According to PBEsol + Kubo-Greenwood, randomly placed interstitial B atoms in Rh [Fm-3m] (2.9 per 100 lattice sites, atoms at rest, averaged over directions) (remark: not checked against measurements) has an electrical resistivity in the T → 0 limit of 4.8 μΩ·cm and a concentration-normalised residual resistivity of the defects of 1.7 μΩ cm per % of sites.
According to r²SCAN, migration of the germanium interstitial in zinc-blende InP [F-43m] (path: the lowest for long-range travel, charge +2) (remark: this method missed its lab check) has a minimum eigenvalue of ΔP_ij = P_ij(saddle) − ⟨P_ij(ground state)⟩, averaged over orientations, P being the elastic dipole tensor (positive for expansion) of -3.4 eV, an intermediate principal value of the saddle-point elastic dipole tensor relative to the orientation-averaged ground state (positive = expansive) of 3.8 eV and a max. principal value of the migration dipole tensor, transition state minus orientational average of the ground state (> 0 for expansion) of 3.8 eV.
At the r2SCAN molecular dynamics level, the recoil ejection of O from the surface of α-cristobalite SiO2(101) with 4.9 Si-CH3 per nm² (T = 0 K, cell area A = 1.63 nm², E_recoil = 11.92 eV, outward and ⊥ surface, O bound to 2 substrate Si atoms, height −2.45 Å relative to the topmost atom, single trajectory) shows a magnetization integrated over the atomic spheres of the O at 78.77 fs of 1.54 μB, a magnetization integrated over the atomic spheres of the O at 102.56 fs of 1.55 μB, a magnetization integrated over the atomic spheres of the O at 127.67 fs of 1.52 μB and a magnetization integrated over the atomic spheres of the O at 151.67 fs of 1.55 μB.
According to GGA-PBEsol, Cl-doped Σ13 (431)[-111] symmetric tilt grain boundary in fcc Cu (area per solute atom of 0.98 nm²) (remark: only its sign in r2SCAN was checked against measurements) has a solute-induced change in the work of separation per solute atom in the Rice-Wang model, lowest-energy site on either fracture surface (negative = embrittling) of -2.73 eV.
At the r2SCAN+rVV10 level, a single In atom adsorbed on a suspended 2H-MoSe2 monolayer (remark: the carrier is lower when delocalised; such values missed their lab check) shows an E(0/−) - E_VBM of 2.03 eV, an E_CBM - E(0/−) of -0.46 eV and a position of the 0/-1 defect transition level relative to E_vac of -3.55 eV.
According to HSE06 on r2SCAN geometries, a Zn atom (bonded to 4 O; 2.98 Å from the defect) at an O vacancy holding two H (charge +2; as one H on metal and a hydroxyl; the missing O was bonded to 2 Ga and 1 Zn; nearest metals Ga at 1.7 Å, Zn at 1.9 Å, Ga at 2.5 Å, Ga at 3.1 Å and In at 3.5 Å) in amorphous 1:3:2 indium-gallium-zinc oxide (remark: such values missed their lab check; a learned potential made the glass) has a ⁶⁷Zn quadrupole coupling C_Q (eQV_zz/h) of -28.5 MHz.
At the r²SCAN level, the antiphase boundary on (0 0 1) with displacement vector 1/2[1 -1 0] in L12 Al3Lu shows an area-normalized excess volume of 0.38 Å, a minimum Al-Al internuclear distance of 2.93 Å, a minimum Al-Lu internuclear distance of 2.93 Å and a minimum Lu-Lu internuclear distance of 4.15 Å.
According to transition-state theory on r2SCAN+rVV10, the reaction HfCl4 → HfCl3* + Cl* at a full inhibitor layer of acetic acid (bound by AcOH + OH* → C2H3O2* + H2O; 5.7 per nm²) on wurtzite CoO(0001) with 5.7 bridging OH per nm² (a model of cobalt's native oxide) (1.40 nm² cell, gas at 10 Pa) (remark: not checked against measurements; an unconfirmed saddle; with estimated vibrations) has a log10 of the attempt frequency for reaction from the adsorbed state in s⁻¹ at 250 °C of 13.1 and a decadic logarithm of the rate coefficient in s⁻¹ for reaction out of the adsorbed state at 250 °C of 4.3.